free-standing (110) slab of polar orthorhombic (Pca21) ZrO₂ with 8 cation layers, bulk P along [001], NH-substituted surfaces (1 O replaced per 37 Å² on each) | r2SCAN+rVV10 (remark: not checked against measurements) | bond length averaged over cation layer 1 as counted from each of the two surfaces: 2.090 angstrom | bond length averaged over cation layer 2 as counted from each of the two surfaces: 2.143 angstrom | bond length averaged over cation layer 3 as counted from each of the two surfaces: 2.146 angstrom | bond length averaged over cation layer 4 as counted from each of the two surfaces: 2.147 angstrom